DFT results

Task: estimate the AM05 result for Ni₂Zr₃Hf [P4mm, tetragonal].
Answer: V/N 17.8 Å^3/atom